{"compound": "WCr", "system": "thin (001)-oriented layer, roughly 13 Å in thickness, a {110} face of the cubic parent, outermost chromium substituted with vanadium", "method": "r²SCAN", "density of states within about 0.2 eV of the Fermi level [states/eV per atom]": 0.708}
{"compound": "Mg4Pt2GaGe", "space_group": "P-6m2", "system": "(11-20) surface, 8.7 Å film", "method": "r²SCAN", "density of states within about 0.2 eV of the Fermi level [states/eV per atom]": 0.341}
{"compound": "Ti₄SiC₂As(112̄0)", "space_group": "P6̄m2", "system": "6.2 Å slab", "method": "GGA-PBEsol", "density of states within about 0.2 eV of the Fermi level [states/eV per atom]": 0.568}
{"compound": "HfMn2P2", "space_group": "I4/mmm", "system": "(100) surface, 7.6 Å film", "method": "DFT-LDA", "density of states within about 0.2 eV of the Fermi level [states/eV per atom]": 0.857, "spin polarisation near the Fermi level [%]": -23.78, "largest spin moment on one atom [μB]": 1.130}
{"compound": "In2Sn5", "space_group": "Immm", "system": "(100) surface, 6.7 Å film", "method": "r²SCAN", "remark": "doubtful", "density of states within about 0.2 eV of the Fermi level [states/eV per atom]": 0.429}
{"compound": "Rh₅Al", "system": "thin (101)-oriented layer, roughly 11 Å in thickness, a {331} face of the cubic parent, outermost rhodium substituted with copper", "method": "HSE", "density of states within about 0.2 eV of the Fermi level [states/eV per atom]": 0.653}
{"compound": "calcium-intercalated graphite (CaC₆)", "system": "(101̄0) surface plane, 6.2 Å slab", "method": "PBEsol+D3(BJ)", "remark": "doubtful", "density of states within about 0.2 eV of the Fermi level [states/eV per atom]": 0.264}
{"compound": "LaRhP(110)", "space_group": "I4₁md", "system": "4.3 Å slab", "method": "GGA-PBEsol", "density of states within about 0.2 eV of the Fermi level [states/eV per atom]": 0.648}